* PaPtRbS3 [Cmcm]: r2SCAN+rVV10 shifted to the HSE06 gap calculated energy difference ΔE (absorption onset minus band gap) 0.21 eV, photon energy at which the direct absorption coefficient reaches 10 μm⁻¹ 2.11 eV, direct optical absorption coefficient α at λ = 589 nm 8.9 per μm, maximum theoretical PV efficiency for a 0.5-micrometer-thick absorber (direct absorption only) 25.6 %
* NiO2Zn [R-3m]: r2SCAN+U ΔH_f -1.41 eV per atom
* InLa6Sn2 [P-62m]: r2SCAN elastic stiffness constant C11 68.1 GPa, elastic stiffness constant C12 33.5 GPa, elastic stiffness constant C13 32.6 GPa, elastic stiffness constant C33 61.7 GPa, elastic stiffness constant C44 20.9 GPa
* BaTm2ZnO5 [Pnma]: r2SCAN splitting of the top two valence bands 0.00 eV